PbHgSSe (P2/m) / PBEsol / volume 24 Å³/atom
Hg₃S₂Te (Cc), P1 atomic arrangement / PET-OMat-S (machine-learned potential) / volume 30 Å³/atom
Cs₂CaSnO₄ (P1̄), P1̄ atomic arrangement / r²SCAN / volume 18 Å³/atom
Ti2VIr2CoAl2 (P-4m2), P-4m2 order with 100% unlike pairs / r²SCAN / volume 14 Å³/atom
Mg₄Pt₃In (P4/mmm) / PBEsol / volume 17 Å³/atom
SnCd3S4 (Pm) / HSE06 / volume 27 Å³/atom
CaHfSiO₅ (C2/c) / HSE06 / volume 13 Å³/atom
ordered SrMgZn₀.₅Hg₁.₅Si₂ (Cm) / WC / volume 21 Å³/atom